Relaxed structures from a DFT study of Ag at the Σ7 (0001) twist grain boundary in hcp Ru

They can include metastable forms and reference structures, such as a clean host or a free molecule. Learned potentials proposed many of the starting structures, and made any amorphous part.

A slab (1 Ag and 251 Ru atoms), relaxed in r2SCAN with the first 42 atoms held:
252
Lattice="12.3917 0 0 -6.1959 10.7316 0 0 0 36.44" pbc="T T F"
Ru -0.404 1.616 17.037
Ru 4.999 2.562 17.022
Ru 7.678 3.186 17.038
Ru 5.791 5.193 17.037
Ru -1.197 6.139 17.022
Ru 1.482 6.764 17.038
Ru -0.404 8.771 17.037
Ru 4.999 9.717 17.022
Ru -4.714 10.341 17.038
Ru 4.094 0.047 17.108
Ru 6.776 0.592 17.065
Ru 9.41 1.075 17.054
Ru 2.312 2.092 17.068
Ru 10.29 3.625 17.108
Ru 0.58 4.17 17.065
Ru 3.214 4.652 17.054
Ru 8.508 5.67 17.068
Ru 4.094 7.202 17.108
Ru 6.776 7.747 17.065
Ru -2.982 8.229 17.054
Ru 2.312 9.247 17.068
Ru 2.089 3.521 19.33
Ru 8.285 7.098 19.33
Ru 2.089 10.676 19.33
Ru 5.636 0.456 19.384
Ru 2.968 0.955 19.371
Ru 0.403 1.478 19.4
Ru 10.098 1.994 19.373
Ru 7.394 2.418 19.402
Ru 4.719 3.048 19.416
Ru -0.56 4.034 19.384
Ru 9.164 4.532 19.371
Ru 6.599 5.055 19.4
Ru 3.901 5.571 19.373
Ru 1.198 5.995 19.402
Ru -1.477 6.625 19.416
Ru 5.636 7.611 19.384
Ru 2.968 8.11 19.371
Ru 0.403 8.633 19.4
Ru -2.294 9.148 19.373
Ru -4.998 9.573 19.402
Ru 4.719 10.202 19.416
Ru 8.222 0.067 6.498
Ru 10.876 0.577 6.501
Ru 1.141 1.091 6.501
Ru 3.796 1.602 6.5
Ru 6.453 2.11 6.501
Ru 9.106 2.621 6.5
Ru -0.627 3.132 6.5
Ru 2.026 3.644 6.498
Ru 4.68 4.154 6.501
Ru 7.337 4.668 6.501
Ru -2.4 5.179 6.5
Ru 0.258 5.687 6.501
Ru 2.91 6.198 6.5
Ru 5.569 6.71 6.5
Ru -4.17 7.221 6.498
Ru -1.516 7.731 6.501
Ru 1.141 8.246 6.501
Ru 3.796 8.756 6.5
Ru 6.454 9.265 6.501
Ru -3.286 9.776 6.5
Ru -0.627 10.287 6.5
Ru 4.093 0.067 8.547
Ru 6.747 0.579 8.545
Ru 9.404 1.091 8.544
Ru -0.333 1.601 8.543
Ru 2.323 2.111 8.545
Ru 4.978 2.623 8.543
Ru 7.634 3.134 8.543
Ru -2.103 3.644 8.547
Ru 0.552 4.156 8.545
Ru 3.208 4.668 8.544
Ru 5.863 5.178 8.543
Ru 8.519 5.688 8.545
Ru -1.218 6.2 8.543
Ru 1.438 6.711 8.543
Ru 4.093 7.221 8.547
Ru 6.747 7.733 8.545
Ru -2.988 8.245 8.544
Ru -0.333 8.755 8.543
Ru 2.323 9.266 8.545
Ru 4.978 9.777 8.543
Ru -4.758 10.288 8.543
Ru 8.223 0.066 10.671
Ru 10.878 0.579 10.685
Ru 1.143 1.088 10.683
Ru 3.796 1.599 10.678
Ru 6.453 2.11 10.684
Ru 9.109 2.621 10.679
Ru -0.629 3.133 10.678
Ru 2.027 3.643 10.671
Ru 4.682 4.156 10.685
Ru 7.339 4.665 10.683
Ru -2.4 5.176 10.678
Ru 0.257 5.687 10.684
Ru 2.913 6.198 10.679
Ru 5.567 6.711 10.677
Ru -4.169 7.221 10.671
Ru -1.514 7.733 10.685
Ru 1.143 8.242 10.682
Ru 3.796 8.753 10.678
Ru 6.453 9.264 10.684
Ru -3.282 9.775 10.679
Ru -0.629 10.288 10.677
Ru 4.095 0.064 12.845
Ru 6.751 0.577 12.834
Ru 9.402 1.088 12.836
Ru -0.339 1.599 12.831
Ru 2.325 2.109 12.835
Ru 4.983 2.616 12.829
Ru 7.637 3.14 12.831
Ru -2.1 3.641 12.845
Ru 0.555 4.154 12.834
Ru 3.206 4.666 12.836
Ru 5.857 5.177 12.831
Ru 8.521 5.686 12.835
Ru -1.213 6.193 12.829
Ru 1.441 6.717 12.832
Ru 4.095 7.219 12.845
Ru 6.751 7.731 12.834
Ru -2.99 8.243 12.836
Ru -0.339 8.754 12.831
Ru 2.325 9.264 12.835
Ru 4.983 9.77 12.829
Ru -4.755 10.294 12.831
Ru 8.224 0.06 14.925
Ru 2.028 3.636 14.925
Ru 8.223 7.214 14.925
Ru 10.87 0.562 14.966
Ru 1.134 1.104 14.961
Ru 3.792 1.588 14.96
Ru 6.475 2.107 14.961
Ru 9.115 2.618 14.968
Ru -0.623 3.142 14.961
Ru 4.674 4.139 14.965
Ru 7.329 4.681 14.961
Ru -2.404 5.166 14.96
Ru 0.279 5.684 14.961
Ru 2.92 6.195 14.968
Ru 5.573 6.719 14.961
Ru -1.522 7.717 14.966
Ru 1.134 8.259 14.961
Ru 3.792 8.743 14.96
Ru 6.475 9.261 14.961
Ru -3.276 9.773 14.968
Ru -0.623 10.296 14.961
Ru 1.524 0.431 21.478
Ru 11.259 0.978 21.476
Ru 8.606 1.468 21.478
Ru 5.922 1.978 21.471
Ru 3.271 2.492 21.481
Ru 0.629 3.008 21.468
Ru 10.359 3.516 21.513
Ru 7.722 4.008 21.48
Ru 5.062 4.554 21.477
Ru 2.41 5.045 21.475
Ru -0.273 5.556 21.484
Ru -2.922 6.066 21.476
Ru 6.827 6.585 21.469
Ru 4.163 7.092 21.512
Ru 1.523 7.585 21.476
Ru -1.132 8.132 21.475
Ru -3.786 8.621 21.476
Ru 5.921 9.133 21.471
Ru 3.271 9.644 21.478
Ru 0.629 10.16 21.473
Ru -2.031 10.669 21.514
Ru 5.644 0.443 23.603
Ru 2.99 0.96 23.602
Ru 0.343 1.467 23.605
Ru 10.07 1.981 23.605
Ru 7.413 2.485 23.607
Ru 4.757 3.008 23.609
Ru 2.103 3.516 23.606
Ru -0.552 4.022 23.603
Ru 9.187 4.535 23.616
Ru 6.539 5.043 23.606
Ru 3.875 5.556 23.604
Ru 1.216 6.06 23.608
Ru -1.437 6.585 23.61
Ru -4.091 7.09 23.591
Ru 5.644 7.598 23.6
Ru 2.989 8.113 23.601
Ru 0.34 8.62 23.622
Ru -2.319 9.136 23.604
Ru -4.979 9.638 23.604
Ru 4.757 10.162 23.606
Ru 2.103 10.668 23.593
Ru 5.94 9.133 25.748
Ru 1.514 0.45 25.751
Ru 11.25 0.956 25.754
Ru 8.595 1.468 25.76
Ru 5.94 1.978 25.752
Ru 3.281 2.494 25.766
Ru 0.625 3.003 25.762
Ru -2.024 3.51 25.77
Ru 7.714 4.025 25.762
Ru 5.052 4.534 25.753
Ru 2.4 5.048 25.765
Ru -0.256 5.557 25.765
Ru -2.91 6.071 25.762
Ru 6.827 6.578 25.755
Ru 4.169 7.09 25.766
Ru 1.515 7.597 25.757
Ru -1.146 8.11 25.758
Ru -3.798 8.622 25.76
Ru 3.28 9.644 25.756
Ru 0.627 10.154 25.766
Ru -2.026 10.667 25.766
Ru 5.647 0.448 27.893
Ru 2.993 0.958 27.886
Ru 0.336 1.461 27.891
Ru 10.069 1.967 27.893
Ru 7.414 2.49 27.894
Ru 4.762 2.999 27.895
Ru 2.099 3.517 27.9
Ru -0.547 4.044 27.873
Ru 9.193 4.537 27.901
Ru 6.529 5.043 27.888
Ru 3.886 5.558 27.893
Ru 1.2 6.06 27.875
Ru -1.418 6.566 27.878
Ru 8.293 7.091 27.888
Ru 5.655 7.6 27.883
Ru 2.995 8.117 27.89
Ru 0.334 8.614 27.904
Ru -2.328 9.139 27.893
Ru -4.98 9.652 27.884
Ru 4.756 10.147 27.886
Ru 2.103 10.67 27.886
Ru 1.513 0.468 29.934
Ru 11.265 0.951 29.927
Ru 8.604 1.494 29.937
Ru 5.939 1.98 29.937
Ru 3.28 2.503 29.943
Ru 0.646 2.932 29.942
Ru 10.321 3.455 29.943
Ru 7.726 4.021 29.942
Ru 5.034 4.531 29.935
Ru 2.474 5.038 29.942
Ru -2.982 6.085 29.941
Ru 6.844 6.571 29.935
Ru 4.17 7.104 29.931
Ru 1.566 7.65 29.941
Ru -1.168 8.182 29.942
Ru -3.809 8.619 29.929
Ru 5.939 9.132 29.933
Ru 3.269 9.629 29.935
Ru 0.619 10.143 29.943
Ru -2.011 10.65 29.939
Ag -0.256 5.557 30.369

A slab (1 Ag and 252 Ru atoms), relaxed in r2SCAN with the first 42 atoms held:
253
Lattice="12.3917 0 0 -6.1959 10.7316 0 0 0 36.44" pbc="T T F"
Ru -0.404 1.616 17.037
Ru 4.999 2.562 17.022
Ru 7.678 3.186 17.038
Ru 5.791 5.193 17.037
Ru -1.197 6.139 17.022
Ru 1.482 6.764 17.038
Ru -0.404 8.771 17.037
Ru 4.999 9.717 17.022
Ru -4.714 10.341 17.038
Ru 4.094 0.047 17.108
Ru 6.776 0.592 17.065
Ru 9.41 1.075 17.054
Ru 2.312 2.092 17.068
Ru 10.29 3.625 17.108
Ru 0.58 4.17 17.065
Ru 3.214 4.652 17.054
Ru 8.508 5.67 17.068
Ru 4.094 7.202 17.108
Ru 6.776 7.747 17.065
Ru -2.982 8.229 17.054
Ru 2.312 9.247 17.068
Ru 2.089 3.521 19.33
Ru 8.285 7.098 19.33
Ru 2.089 10.676 19.33
Ru 5.636 0.456 19.384
Ru 2.968 0.955 19.371
Ru 0.403 1.478 19.4
Ru 10.098 1.994 19.373
Ru 7.394 2.418 19.402
Ru 4.719 3.048 19.416
Ru -0.56 4.034 19.384
Ru 9.164 4.532 19.371
Ru 6.599 5.055 19.4
Ru 3.901 5.571 19.373
Ru 1.198 5.995 19.402
Ru -1.477 6.625 19.416
Ru 5.636 7.611 19.384
Ru 2.968 8.11 19.371
Ru 0.403 8.633 19.4
Ru -2.294 9.148 19.373
Ru -4.998 9.573 19.402
Ru 4.719 10.202 19.416
Ag 3.21 4.667 4.264
Ru 8.225 0.063 6.5
Ru 10.877 0.574 6.503
Ru 1.143 1.087 6.503
Ru 3.799 1.595 6.497
Ru 6.456 2.106 6.504
Ru 9.108 2.616 6.502
Ru -0.625 3.128 6.503
Ru 2.016 3.63 6.503
Ru 4.698 4.146 6.506
Ru 7.339 4.665 6.504
Ru -2.398 5.174 6.499
Ru 0.257 5.684 6.498
Ru 2.91 6.211 6.505
Ru 5.572 6.707 6.496
Ru -4.165 7.217 6.497
Ru -1.515 7.729 6.5
Ru 1.143 8.241 6.503
Ru 3.799 8.752 6.503
Ru 6.455 9.261 6.5
Ru -3.284 9.769 6.498
Ru -0.624 10.282 6.499
Ru 4.094 0.065 8.542
Ru 6.75 0.575 8.546
Ru 9.406 1.087 8.546
Ru -0.332 1.596 8.546
Ru 4.982 2.613 8.549
Ru 7.637 3.13 8.546
Ru -2.102 3.64 8.548
Ru 3.21 4.664 8.547
Ru 5.871 5.177 8.55
Ru 8.523 5.685 8.545
Ru -1.215 6.197 8.538
Ru 6.749 7.728 8.541
Ru -2.986 8.241 8.542
Ru -0.332 8.753 8.543
Ru 2.325 9.263 8.548
Ru 4.98 9.774 8.544
Ru -4.757 10.282 8.543
Ru 2.324 2.1 8.551
Ru 0.547 4.153 8.551
Ru 1.434 6.712 8.55
Ru 4.099 7.223 8.553
Ru 8.224 0.063 10.674
Ru 10.88 0.575 10.688
Ru 1.144 1.084 10.683
Ru 3.798 1.595 10.68
Ru 6.455 2.107 10.684
Ru 9.111 2.618 10.681
Ru -0.627 3.13 10.678
Ru 2.028 3.64 10.666
Ru 4.685 4.152 10.68
Ru 7.342 4.662 10.683
Ru -2.397 5.173 10.68
Ru 0.258 5.684 10.685
Ru 2.915 6.196 10.673
Ru 5.569 6.708 10.679
Ru -4.167 7.218 10.672
Ru -1.512 7.73 10.687
Ru 1.144 8.24 10.683
Ru 3.798 8.75 10.678
Ru 6.454 9.26 10.686
Ru -3.28 9.772 10.68
Ru -0.628 10.285 10.68
Ru 4.096 0.062 12.847
Ru 6.752 0.575 12.835
Ru 9.403 1.086 12.837
Ru -0.337 1.598 12.832
Ru 2.326 2.108 12.837
Ru 4.984 2.615 12.831
Ru 7.637 3.138 12.832
Ru -2.099 3.64 12.847
Ru 0.558 4.152 12.835
Ru 3.208 4.663 12.835
Ru 5.857 5.174 12.833
Ru 8.523 5.685 12.837
Ru -1.212 6.191 12.831
Ru 1.443 6.714 12.833
Ru 4.096 7.215 12.846
Ru 6.752 7.729 12.835
Ru -2.988 8.241 12.837
Ru -0.338 8.752 12.833
Ru 2.326 9.261 12.836
Ru 4.984 9.768 12.831
Ru -4.754 10.292 12.833
Ru 8.224 0.059 14.925
Ru 2.028 3.635 14.926
Ru 8.224 7.213 14.925
Ru 10.87 0.561 14.966
Ru 1.134 1.103 14.961
Ru 3.792 1.587 14.961
Ru 6.476 2.106 14.961
Ru 9.116 2.617 14.968
Ru -0.623 3.14 14.961
Ru 4.675 4.138 14.966
Ru 7.331 4.68 14.961
Ru -2.404 5.164 14.961
Ru 0.28 5.683 14.962
Ru 2.92 6.194 14.969
Ru 5.573 6.718 14.962
Ru -1.521 7.716 14.966
Ru 1.134 8.258 14.961
Ru 3.792 8.742 14.96
Ru 6.476 9.26 14.961
Ru -3.276 9.771 14.969
Ru -0.622 10.295 14.962
Ru 1.523 0.431 21.477
Ru 11.258 0.978 21.477
Ru 8.605 1.468 21.477
Ru 5.921 1.979 21.472
Ru 3.272 2.491 21.478
Ru 0.629 3.009 21.47
Ru 10.359 3.516 21.513
Ru 7.719 4.008 21.477
Ru 5.062 4.556 21.477
Ru 2.409 5.045 21.477
Ru -0.275 5.556 21.472
Ru -2.924 6.068 21.478
Ru 6.825 6.586 21.47
Ru 4.163 7.093 21.513
Ru 1.523 7.585 21.477
Ru -1.133 8.133 21.477
Ru -3.786 8.622 21.477
Ru 5.921 9.133 21.472
Ru 3.272 9.646 21.478
Ru 0.629 10.163 21.47
Ru -2.033 10.67 21.513
Ru 5.643 0.446 23.602
Ru 2.989 0.96 23.602
Ru 0.341 1.468 23.607
Ru 10.07 1.982 23.604
Ru 7.411 2.486 23.607
Ru 4.756 3.009 23.608
Ru 2.103 3.516 23.593
Ru -0.553 4.023 23.602
Ru 9.185 4.537 23.602
Ru 6.537 5.045 23.607
Ru 3.874 5.56 23.604
Ru 1.215 6.063 23.607
Ru -1.44 6.586 23.608
Ru -4.093 7.093 23.593
Ru 5.643 7.6 23.602
Ru 2.989 8.115 23.602
Ru 0.341 8.622 23.607
Ru -2.322 9.137 23.604
Ru -4.981 9.64 23.607
Ru 4.756 10.163 23.608
Ru 2.103 10.67 23.593
Ru 1.513 0.45 25.756
Ru 11.248 0.96 25.755
Ru 8.594 1.47 25.761
Ru 5.939 1.981 25.753
Ru 3.281 2.493 25.76
Ru 0.628 3.005 25.759
Ru -2.028 3.515 25.767
Ru 7.709 4.027 25.756
Ru 5.052 4.537 25.755
Ru 2.398 5.047 25.761
Ru -0.257 5.558 25.753
Ru -2.915 6.07 25.76
Ru 6.824 6.582 25.759
Ru 4.168 7.092 25.767
Ru 1.513 7.604 25.756
Ru -1.144 8.114 25.755
Ru -3.798 8.624 25.761
Ru 5.939 9.135 25.753
Ru 3.281 9.647 25.76
Ru 0.628 10.159 25.759
Ru -2.028 10.669 25.767
Ru 5.646 0.448 27.891
Ru 2.989 0.96 27.89
Ru 0.334 1.471 27.892
Ru 10.07 1.98 27.891
Ru 7.414 2.492 27.892
Ru 4.759 3.003 27.893
Ru 2.103 3.514 27.889
Ru -0.55 4.025 27.891
Ru 9.185 4.537 27.89
Ru 6.529 5.048 27.892
Ru 3.874 5.557 27.891
Ru 1.218 6.069 27.892
Ru -1.437 6.58 27.893
Ru -4.092 7.092 27.889
Ru 5.646 7.602 27.891
Ru 2.989 8.114 27.89
Ru 0.334 8.625 27.892
Ru -2.322 9.135 27.891
Ru -4.977 9.647 27.892
Ru 4.759 10.157 27.893
Ru 2.103 10.669 27.889
Ru 1.515 0.448 29.936
Ru 11.25 0.962 29.936
Ru 8.594 1.473 29.938
Ru 5.937 1.982 29.936
Ru 3.284 2.493 29.937
Ru 0.627 3.004 29.938
Ru -2.028 3.515 29.939
Ru 7.711 4.025 29.936
Ru 5.054 4.539 29.936
Ru 2.398 5.051 29.938
Ru -0.259 5.559 29.936
Ru -2.912 6.07 29.937
Ru 6.823 6.581 29.938
Ru 4.168 7.092 29.939
Ru 1.515 7.603 29.936
Ru -1.142 8.117 29.936
Ru -3.797 8.628 29.938
Ru 5.937 9.136 29.936
Ru 3.284 9.647 29.937
Ru 0.627 10.158 29.938
Ru -2.028 10.669 29.939

A slab (1 Ag and 252 Ru atoms), relaxed in r2SCAN with the first 42 atoms held:
253
Lattice="12.3917 0 0 -6.1959 10.7316 0 0 0 36.44" pbc="T T F"
Ru -0.404 1.616 17.037
Ru 4.999 2.562 17.022
Ru 7.678 3.186 17.038
Ru 5.791 5.193 17.037
Ru -1.197 6.139 17.022
Ru 1.482 6.764 17.038
Ru -0.404 8.771 17.037
Ru 4.999 9.717 17.022
Ru -4.714 10.341 17.038
Ru 4.094 0.047 17.108
Ru 6.776 0.592 17.065
Ru 9.41 1.075 17.054
Ru 2.312 2.092 17.068
Ru 10.29 3.625 17.108
Ru 0.58 4.17 17.065
Ru 3.214 4.652 17.054
Ru 8.508 5.67 17.068
Ru 4.094 7.202 17.108
Ru 6.776 7.747 17.065
Ru -2.982 8.229 17.054
Ru 2.312 9.247 17.068
Ru 2.089 3.521 19.33
Ru 8.285 7.098 19.33
Ru 2.089 10.676 19.33
Ru 5.636 0.456 19.384
Ru 2.968 0.955 19.371
Ru 0.403 1.478 19.4
Ru 10.098 1.994 19.373
Ru 7.394 2.418 19.402
Ru 4.719 3.048 19.416
Ru -0.56 4.034 19.384
Ru 9.164 4.532 19.371
Ru 6.599 5.055 19.4
Ru 3.901 5.571 19.373
Ru 1.198 5.995 19.402
Ru -1.477 6.625 19.416
Ru 5.636 7.611 19.384
Ru 2.968 8.11 19.371
Ru 0.403 8.633 19.4
Ru -2.294 9.148 19.373
Ru -4.998 9.573 19.402
Ru 4.719 10.202 19.416
Ru 8.224 0.063 6.5
Ru 10.878 0.573 6.503
Ru 1.143 1.088 6.503
Ru 3.798 1.598 6.502
Ru 6.455 2.107 6.503
Ru 9.108 2.618 6.502
Ru -0.625 3.129 6.502
Ru 2.028 3.64 6.5
Ru 4.682 4.151 6.503
Ru 7.339 4.665 6.503
Ru -2.398 5.175 6.502
Ru 0.26 5.684 6.503
Ru 2.912 6.195 6.502
Ru 5.571 6.706 6.502
Ru -4.168 7.218 6.5
Ru -1.514 7.728 6.503
Ru 1.143 8.242 6.503
Ru 3.798 8.752 6.502
Ru 6.455 9.261 6.503
Ru -3.284 9.772 6.502
Ru -0.625 10.283 6.502
Ru 4.094 0.064 8.549
Ru 6.749 0.576 8.547
Ru 9.406 1.087 8.546
Ru -0.331 1.597 8.545
Ru 2.325 2.108 8.547
Ru 4.979 2.62 8.544
Ru 7.635 3.131 8.545
Ru -2.101 3.641 8.549
Ru 0.553 4.153 8.547
Ru 3.21 4.665 8.546
Ru 5.865 5.174 8.545
Ru 8.521 5.685 8.547
Ru -1.216 6.197 8.544
Ru 1.439 6.708 8.545
Ru 4.094 7.218 8.549
Ru 6.749 7.73 8.547
Ru -2.986 8.242 8.546
Ru -0.331 8.752 8.545
Ru 2.325 9.262 8.547
Ru 4.979 9.774 8.544
Ru -4.756 10.285 8.545
Ru 8.225 0.064 10.672
Ru 10.88 0.576 10.686
Ru 1.145 1.085 10.684
Ru 3.798 1.596 10.679
Ru 6.454 2.107 10.685
Ru 9.111 2.618 10.68
Ru -0.627 3.131 10.679
Ru 2.029 3.641 10.672
Ru 4.684 4.153 10.686
Ru 7.34 4.662 10.684
Ru -2.398 5.173 10.679
Ru 0.258 5.684 10.685
Ru 2.915 6.196 10.68
Ru 5.568 6.708 10.679
Ru -4.167 7.218 10.672
Ru -1.512 7.73 10.686
Ru 1.145 8.24 10.684
Ru 3.798 8.75 10.679
Ru 6.454 9.261 10.685
Ru -3.281 9.773 10.68
Ru -0.627 10.285 10.679
Ru 4.096 0.062 12.846
Ru 6.752 0.575 12.835
Ru 9.403 1.086 12.837
Ru -0.338 1.598 12.832
Ru 2.326 2.107 12.836
Ru 4.984 2.614 12.83
Ru 7.638 3.138 12.832
Ru -2.099 3.64 12.846
Ru 0.556 4.152 12.835
Ru 3.207 4.664 12.837
Ru 5.858 5.175 12.832
Ru 8.522 5.684 12.836
Ru -1.212 6.191 12.83
Ru 1.442 6.715 12.832
Ru 4.096 7.217 12.846
Ru 6.752 7.729 12.834
Ru -2.988 8.241 12.837
Ru -0.338 8.752 12.832
Ru 2.326 9.262 12.836
Ru 4.984 9.768 12.83
Ru -4.754 10.292 12.832
Ru 8.224 0.058 14.925
Ru 2.028 3.636 14.925
Ru 8.224 7.213 14.925
Ru 10.87 0.561 14.966
Ru 1.134 1.103 14.961
Ru 3.792 1.587 14.961
Ru 6.476 2.106 14.961
Ru 9.116 2.617 14.969
Ru -0.622 3.141 14.962
Ru 4.674 4.138 14.966
Ru 7.33 4.681 14.961
Ru -2.404 5.165 14.961
Ru 0.28 5.683 14.961
Ru 2.92 6.194 14.969
Ru 5.573 6.718 14.962
Ru -1.522 7.716 14.966
Ru 1.134 8.258 14.961
Ru 3.792 8.742 14.961
Ru 6.476 9.26 14.961
Ru -3.276 9.771 14.969
Ru -0.623 10.295 14.962
Ru 1.523 0.431 21.477
Ru 11.258 0.978 21.477
Ru 8.605 1.467 21.477
Ru 5.921 1.978 21.472
Ru 3.272 2.491 21.478
Ru 0.629 3.009 21.469
Ru 10.359 3.515 21.513
Ru 7.719 4.008 21.477
Ru 5.062 4.556 21.477
Ru 2.409 5.045 21.477
Ru -0.274 5.556 21.472
Ru -2.924 6.068 21.477
Ru 6.825 6.586 21.469
Ru 4.163 7.093 21.514
Ru 1.523 7.585 21.478
Ru -1.133 8.133 21.477
Ru -3.786 8.622 21.477
Ru 5.921 9.133 21.472
Ru 3.271 9.646 21.478
Ru 0.629 10.163 21.47
Ru -2.032 10.67 21.514
Ru 5.642 0.445 23.601
Ru 2.988 0.961 23.604
Ru 0.343 1.468 23.608
Ru 10.071 1.982 23.604
Ru 7.412 2.485 23.606
Ru 4.756 3.009 23.607
Ru 2.102 3.514 23.594
Ru -0.553 4.022 23.601
Ru 9.185 4.537 23.602
Ru 6.537 5.045 23.606
Ru 3.874 5.559 23.604
Ru 1.216 6.062 23.606
Ru -1.44 6.586 23.607
Ru -4.093 7.093 23.592
Ru 5.643 7.599 23.601
Ru 2.989 8.115 23.602
Ru 0.341 8.622 23.607
Ru -2.322 9.137 23.604
Ru -4.981 9.64 23.605
Ru 4.757 10.164 23.608
Ru 2.102 10.67 23.593
Ru 1.512 0.449 25.761
Ru 11.248 0.96 25.759
Ru 8.594 1.47 25.76
Ru 5.939 1.979 25.752
Ru 3.283 2.493 25.766
Ru 0.627 3.006 25.765
Ru 10.362 3.513 25.766
Ru 7.707 4.027 25.755
Ru 5.052 4.539 25.753
Ru 2.398 5.047 25.765
Ru -0.256 5.559 25.752
Ru -2.914 6.068 25.76
Ru 6.825 6.583 25.759
Ru 4.168 7.092 25.767
Ru 1.513 7.604 25.756
Ru -1.144 8.114 25.754
Ru -3.796 8.623 25.759
Ru 5.937 9.135 25.752
Ru 3.281 9.647 25.76
Ru 0.627 10.159 25.759
Ru -2.027 10.669 25.771
Ru 5.646 0.447 27.892
Ru 2.991 0.959 27.888
Ru 0.331 1.47 27.89
Ru 10.07 1.979 27.893
Ru 7.414 2.492 27.895
Ru 4.77 3.006 27.885
Ru 2.104 3.517 27.886
Ru -0.559 4.032 27.884
Ru 9.184 4.535 27.894
Ru 6.529 5.049 27.896
Ru 3.874 5.558 27.892
Ru 1.219 6.07 27.893
Ru -1.436 6.58 27.896
Ru -4.09 7.092 27.892
Ru 5.645 7.603 27.894
Ru 2.989 8.114 27.891
Ru 0.334 8.624 27.893
Ru -2.321 9.134 27.892
Ru -4.979 9.635 27.885
Ru 4.759 10.157 27.894
Ru 2.103 10.669 27.889
Ru 1.511 0.431 29.935
Ru 11.255 0.962 29.94
Ru 8.595 1.473 29.94
Ru 5.941 1.981 29.936
Ru 3.3 2.498 29.936
Ru 0.615 3.015 29.936
Ru -2.03 3.515 29.939
Ru 7.711 4.027 29.939
Ru 5.055 4.54 29.936
Ru 2.397 5.045 29.942
Ru -0.259 5.562 29.937
Ru -2.913 6.068 29.94
Ru 6.824 6.58 29.94
Ru 4.168 7.092 29.941
Ru 1.517 7.604 29.937
Ru -1.142 8.117 29.937
Ru -3.796 8.626 29.938
Ru 5.936 9.133 29.936
Ru 3.282 9.647 29.937
Ru 0.627 10.156 29.938
Ru -2.031 10.672 29.943
Ag 1.807 1.982 32.186
